DFT results

Crystal	Case	Theory	Remark	Enthalpy at 298 K relative to the separated reactants [kJ/mol]
entrance-channel complex of the gas-phase MoH₂(O)Cl₂ + BH₃ → MoH₃(O)Cl + BH₂Cl exchange reaction	singlet spin state	ωB97M-V//ωB97X-D3(BJ)	not checked against measurements	-54.2
pre-reactive complex for the protonolysis reaction RuCl₂(CO)₃ + HCOOH → Ru(HCOO)Cl(CO)₃ + HCl in the gas phase	singlet spin state	PW6B95-D3(BJ)//ωB97X-D3(BJ)	not checked against measurements	-127.9
reactant complex of the gas-phase abstraction Pt(acac)2 + CH3 → Pt(CH3C(O)CHC(CH2)O)(acac) + CH4	doublet; acac: acetylacetonate	PW6B95-D3(BJ)//ωB97X-D3(BJ)	not checked against measurements	-5.6
intermediate of the gas-phase ligand exchange Sc(acac)3 + AlH3 → ScH(acac)2 + AlH2(acac)	singlet, with both the old and the new bonds, off the path; acac: acetylacetonate	PW6B95-D3(BJ)//ωB97X-D3(BJ)	not checked against measurements	-120.6
entrance-channel complex of the gas-phase IrF₆ + Ga(CH₃)₃ → Ir(CH₃)F₅ + Ga(CH₃)₂F exchange reaction	quartet electronic state	PW6B95-D3(BJ)//ωB97X-D3(BJ)	not checked against measurements; strong spin-orbit coupling is left out	-165.3
reactant-complex minimum on the gas-phase potential energy surface for the protolysis PtF₆ + (CH₃)₃CNH₂ → Pt((CH₃)₃CNH)F₅ + HF	spin multiplicity 3	PW6B95-D3(BJ)//ωB97X-D3(BJ)	not checked against measurements; strong spin-orbit coupling is left out	-234.6
exit-channel complex of the gas-phase NbF₅ + In(CH₃)₃ → Nb(CH₃)F₄ + In(CH₃)₂F ligand exchange	singlet spin state	r²SCAN-D4//ωB97X-D3(BJ)	not checked against measurements	-102.2
the reactant complex of the gas-phase protolysis Mo(NH2)3Cl2 + NH3 → Mo(NH2)4Cl + HCl	doublet	PBE0-D3(BJ)//ωB97X-D3(BJ)	not checked against measurements	-47.7
an intermediate of the gas-phase addition CrO2Cl2 + BCl3 → CrO(BCl2O)Cl3	singlet, with both the old and the new bonds	PW6B95-D3(BJ)//ωB97X-D3(BJ)	not checked against measurements	49.5
reactant complex of the gas-phase abstraction Ru(MeCp)2 + H → Ru(cyclo[C(CH2)CHCHCHCH])(MeCp) + H2	doublet state	PW6B95-D3(BJ)//ωB97X-D3(BJ)	not checked against measurements	0.7
product complex (PC) for GeCl₂(NH₂)₂ + NH₃ → GeCl(NH₂)₃ + HCl (protolysis, gas phase)	singlet spin state	PBE0-D3(BJ)//ωB97X-D3(BJ)	not checked against measurements	18.2
reactant complex of the gas-phase abstraction Ru(MeCp)2 + Cl → Ru(cyclo[C(CH2)CHCHCHCH])(MeCp) + HCl	doublet state	PBE0-D3(BJ)//ωB97X-D3(BJ)	not checked against measurements	-110.6
reactant complex of the gas-phase abstraction Nb((CH3)3CN)(N(CH3)2)3 + CH3 → Nb((CH3)3CN)(CH3NCH2)(N(CH3)2)2 + CH4	doublet state	PBE0-D3(BJ)//ωB97X-D3(BJ)	not checked against measurements	-9.1
product complex of the gas-phase silylation Co(tmeda)Cl2 + SiH2Cl2 → Co(SiHCl2)(tmeda)Cl + HCl	quartet; tmeda: tetramethylethylenediamine	r²SCAN-D4//ωB97X-D3(BJ)	not checked against measurements	70.3
the product complex of the gas-phase abstraction Zn(C2H5)2 + NH2 → Zn(C2H4)(C2H5) + NH3	doublet	PBE0-D3(BJ)//ωB97X-D3(BJ)	not checked against measurements	-102.2
product complex of the gas-phase ligand exchange SiH2(CH2CH3)(N(CH3)2) + Zn(C2H5)2 → SiH(CH2CH3)2(N(CH3)2) + ZnH(C2H5)	singlet spin state	PW6B95-D3(BJ)//ωB97X-D3(BJ)	not checked against measurements	-64.9
reactant complex of the gas-phase reaction Hf(CH3O)(MeCp)2(CH3) + Si(O)(OSiH3)2 → Hf(OSi(OSiH3)2(cyclo[C(CH3)CHCHCHCH]))(CH3O)(MeCp)(CH3)	singlet; second reactant: a molecular model of a silanone, which is an Si=O; surface modeled: silica	r²SCAN-D4//ωB97X-D3(BJ)	not checked against measurements	-27.9
the reactant complex of the gas-phase insertion SiH(N(CH3)2)3 + SiCl2 → CH3N(CH3)Si(N(CH3)2)(SiHCl2)N(CH3)CH3	singlet	PW6B95-D3(BJ)//ωB97X-D3(BJ)	not checked against measurements	-88.8
entrance-channel complex of the gas-phase SiHCl₂CH₃ + Al(CH₃)₃ → SiHCl(CH₃)₂ + Al(CH₃)₂Cl exchange reaction	singlet spin state	ωB97M-V//ωB97X-D3(BJ)	not checked against measurements	-27.4
reactant complex of the gas-phase abstraction Co(tmeda)Cl2 + OH → Co(CH3N(CH3)CH2CHN(CH3)CH3)Cl2 + H2O	triplet; tmeda: tetramethylethylenediamine	PW6B95-D3(BJ)//ωB97X-D3(BJ)	not checked against measurements; spin-contaminated	-130.3
reactant complex of the gas-phase oxidative addition IrCp + HI → IrHCpI	spin multiplicity 3	ωB97M-V//ωB97X-D3(BJ)	not checked against measurements; strong spin-orbit coupling is left out	-122.0
the reactant complex of the gas-phase protolysis W(NH2)Br4 + NH3 → W(NH2)2Br3 + HBr	doublet	PBE0-D3(BJ)//ωB97X-D3(BJ)	not checked against measurements; strong spin-orbit coupling is left out	-102.3
exit-channel complex of the gas-phase Zr(CH₃)Cl₃ + Al(CH₃)₃ → Zr(CH₃)₂Cl₂ + Al(CH₃)₂Cl ligand exchange	singlet spin state	r²SCAN-D4//ωB97X-D3(BJ)	not checked against measurements	-59.1
the reactant complex of the gas-phase abstraction Cu(Me-amd) + O → Cu(CH3NC(CH2)NCH3) + OH	triplet; Me-amd: N,N'-dimethylacetamidinate	PW6B95-D3(BJ)//ωB97X-D3(BJ)	not checked against measurements	-255.6